According to TM, monoclinic AgSnGe₂Te₄ (space group #10) ([010] axis strained uniaxially by +1.5%) has a N(E) within ~0.2 eV of EF of 0.462 states/eV per atom.

According to r2SCAN meta-GGA, rhombohedral Nb₄W₂AgCu (space group #166) has a N(E) within ~0.2 eV of EF of 0.837 states/eV per atom, a Hill shear modulus of 46.11 GPa, a VRH Young's modulus of 128.5 GPa, an elastic constant C11 of 272.6 GPa, an elastic constant C12 of 172.2 GPa and an elastic constant C13 of 157.4 GPa.

According to HSE06 hybrid DFT, Sr2Pd2Ag (space group Immm) has a N(E) within ~0.2 eV of EF of 0.271 states/eV per atom.

According to r2SCAN meta-GGA, Cd3SnO (space group Pm-3m) has a N(E) within ~0.2 eV of EF of 0.349 states/eV per atom, an elastic constant C11 of 89.17 GPa, an elastic constant C12 of 66.92 GPa and an elastic constant C44 of -5.31 GPa.

According to r2SCAN meta-GGA, La5CoSn (space group P4/mmm) (-2.4% biaxial strain in the (001) plane) has a N(E) within ~0.2 eV of EF of 1.107 states/eV per atom, a strain energy of 8.334 meV atom⁻¹ and an average in-plane stress (tensile positive) of -1.746 GPa.

At the vdW-DF-cx level, 1T-MnTe₂ shows a N(E) within ~0.2 eV of EF of 0.525 states/eV per atom, an average Fermi velocity of 4.857 10⁵ m/s, a spin polarization around the Fermi energy of 36.93 %, a Hill shear modulus of 17.12 GPa, a VRH Young's modulus of 45.14 GPa and an elastic constant C11 of 73.70 GPa.

At the rSCAN level, cubic MgTaCu₄ (space group #216) shows a N(E) within ~0.2 eV of EF of 0.633 states/eV per atom.

According to PBEsol+SOC, BaCoO2H (space group P4/mmm) has a N(E) within ~0.2 eV of EF of 0.612 states/eV per atom, a maximum spin magnetic moment on a single atom of 1.579 Bohr magnetons and a largest orbital moment magnitude on any atom of 0.080 Bohr magnetons.

According to DFT (PBEsol), monoclinic Y₂Mn₂CSi₂ (space group #12) (ferromagnetic order) has a N(E) within ~0.2 eV of EF of 0.699 states/eV per atom, a spin polarization around the Fermi energy of -10.70 % and a maximum spin magnetic moment on a single atom of 0.506 Bohr magnetons.

At the optB88-vdW level, ScPd6Te (space group P4/mmm) shows a N(E) within ~0.2 eV of EF of 0.656 states/eV per atom.

According to r²SCAN-L, trigonal WPt₂SSe₅ (space group #156) has a N(E) within ~0.2 eV of EF of 0.153 states/eV per atom.

At the DFT (PBEsol) level, Nb4Al3 (space group I4/mmm) (+3% biaxial strain in the (001) plane) shows a N(E) within ~0.2 eV of EF of 0.951 states/eV per atom, a strain energy of 23.23 meV atom⁻¹ and an average in-plane stress (tensile positive) of 7.385 GPa.

According to DFT (PBEsol), Ag3CuRu2 (space group Amm2) (+1.5% biaxial strain in the (001) plane) has a N(E) within ~0.2 eV of EF of 1.165 states/eV per atom, a maximum spin magnetic moment on a single atom of 0.000 Bohr magnetons, a strain energy of 5.470 meV atom⁻¹ and an average in-plane stress (tensile positive) of 4.023 GPa.

According to DFT (PBEsol), TiVN2 (space group C2/m) (+0.75% uniaxial strain along [001]) has a N(E) within ~0.2 eV of EF of 0.383 states/eV per atom, a strain energy of 0.597 meV atom⁻¹ and an applied uniaxial stress (σ > 0 for tension) of 3.082 GPa.

At the HISS+SOC level, V3W2Al (space group P4/mmm) shows a N(E) within ~0.2 eV of EF of 0.524 states/eV per atom.

According to DFT (PBEsol), rhombohedral Cd₃Sn₂SSe₄ (space group #160) (at the lattice parameters of Cd₃Zn₂SSe₄) has a N(E) within ~0.2 eV of EF of 0.153 states/eV per atom.

Measurements on Ni0.8Mn0.2 (alloy) find an ordered moment of 0.98 μB (for Mn, 96 K, in 20 kOe field, neutron diffuse scattering). At the DFT (PBEsol) level, tetragonal MnNi₄ (space group #87) shows a N(E) within ~0.2 eV of EF of 1.290 states/eV per atom, a spin polarization around the Fermi energy of -36.74 %, a maximum spin magnetic moment on a single atom of 3.125 Bohr magnetons, a MAE per atom (> 0 for easy axis) of -0.036 meV atom⁻¹, a Ku of -0.537 MJ/m³ and an orbital magnetic moment of the most magnetic element of 0.014 Bohr magnetons.

At the mBEEF level, CdTaNi2 (space group P4/mmm) shows a N(E) within ~0.2 eV of EF of 0.425 states/eV per atom and an average Fermi velocity of 4.651 10⁵ m/s.

According to AM05, CoNiW2P4 (space group P-3m1) (at 1.5 GPa) has a N(E) within ~0.2 eV of EF of 0.325 states/eV per atom.

According to r2SCAN meta-GGA, rhombohedral Sc₄AgNi₂Li (space group #166) has a N(E) within ~0.2 eV of EF of 0.688 states/eV per atom, a Hill shear modulus of 31.35 GPa, a VRH Young's modulus of 83.83 GPa, an elastic constant C11 of 127.5 GPa, an elastic constant C12 of 66.80 GPa and an elastic constant C13 of 64.86 GPa.

According to r²SCAN+rVV10, Pb2SiGe2 (space group Cm) (remark: doubtful: the k-mesh, or the interpolation on it, may be too coarse) has a N(E) within ~0.2 eV of EF of 0.144 states/eV per atom.

According to r²SCAN-L, orthorhombic CuGe₂P₃ (space group #44) has a N(E) within ~0.2 eV of EF of 0.056 states/eV per atom.

According to r²SCAN+SOC, tetragonal TiIrRhAl (space group #119) (at the lattice parameters of TiIrRhGa) has a N(E) within ~0.2 eV of EF of 0.252 states/eV per atom and an average Fermi velocity of 6.755 10⁵ m/s.

According to r2SCAN meta-GGA, tetragonal Sb₂InSn (space group #123) (remark: doubtful: the k-mesh, or the interpolation on it, may be too coarse) has a N(E) within ~0.2 eV of EF of 0.507 states/eV per atom and an average Fermi velocity of 8.356 10⁵ m/s.

At the DFT (PBEsol) level, Ru ([112̄0] axis strained uniaxially by +0.75%) shows a N(E) within ~0.2 eV of EF of 0.794 states/eV per atom, an average Fermi velocity of 6.561 10⁵ m/s, a strain energy of 1.173 meV atom⁻¹ and an applied uniaxial stress (σ > 0 for tension) of 3.972 GPa.

According to DFT (PBEsol), Ca3LaSe4 (space group Cmmm) has a N(E) within ~0.2 eV of EF of 0.262 states/eV per atom.

At the DFT (PBEsol) level, LuC2 (space group C2/c) shows a N(E) within ~0.2 eV of EF of 0.244 states/eV per atom, a Hill shear modulus of 52.16 GPa, a VRH Young's modulus of 135.8 GPa, a Poisson's ratio (Hill) of 0.302, an isotropic aggregate VP of 4.556 km/s and a S-wave velocity of the polycrystalline material of 2.427 km/s.

According to HSE06 hybrid DFT, trigonal Ti₃ZrBi₂P₂ (space group #156) (at the lattice parameters of Hf₃ZrBi₂P₂) has a N(E) within ~0.2 eV of EF of 0.293 states/eV per atom.

According to r2SCAN meta-GGA, orthorhombic V₃C₂ (space group #63) has a N(E) within ~0.2 eV of EF of 0.454 states/eV per atom, a Hill shear modulus of 174.9 GPa, a VRH Young's modulus of 436.1 GPa, a Poisson's ratio (Hill) of 0.247, an isotropic aggregate VP of 9.268 km/s and a S-wave velocity of the polycrystalline material of 5.374 km/s.

According to DFT (PBEsol), rhombohedral NaCu₃S₂ (space group #166) has a N(E) within ~0.2 eV of EF of 0.098 states/eV per atom.

According to DFT (PBEsol), rhombohedral TiNb₂Ru₄Al (space group #166) has a N(E) within ~0.2 eV of EF of 0.398 states/eV per atom.

At the DFT (PBEsol) level, tetragonal FeRhPt (space group #107) (applied [001]–[100] shear of +2.4%) (remark: not the ground state) shows a N(E) within ~0.2 eV of EF of 1.322 states/eV per atom, an average Fermi velocity of 3.401 10⁵ m/s, a spin polarization around the Fermi energy of 25.54 %, a maximum spin magnetic moment on a single atom of 2.601 Bohr magnetons, a strain energy of 3.307 meV atom⁻¹ and a shearing stress of 3.333 GPa.